compound & symmetry & system & method & result & measured \\
\hline
lonsdaleite (carbon) & - & biaxially strained by +0.8% in the (0001) plane & PBE0@PBE & calculated band-gap energy 5.1 eV & unstrained C (adamantine): band gap = 5.6 eV (300 K) \\
Ti2NiMgO6 & R3 & at 7.5 GPa & vdW-DF-C09 & magnetization M 0.2 Bohr magnetons per atom & - \\
GaInPd4 & P-6m2 & - & LDA & formation energy -0.5 eV atom⁻¹ & - \\
TaNb & P4/mmm & - & LDA & lowest zone-center optical phonon frequency (negative if imaginary) 118.0 cm-1 & - \\
P2MoO8 & Pnnm & - & PBE & calculated direct band gap 1.160 eV & - \\
MgCaB8 & Pmn21 & biaxially strained by -1.5% in the (001) plane & PBE & E_strain 4.621 meV/atom; mean in-plane normal stress in the tension-positive convention -5.191 GPa & - \\
rhodium monogermanide & Pm-3m & - & PBE & density of states N(E) averaged over approximately EF ± 0.2 eV 1.194 states/eV per atom; mean carrier speed at the Fermi energy 3.351 10⁵ m/s & - \\
Hf2SrCaO6 & P4/mmm & - & PBEsol & electron band mass 0.47 m_e & - \\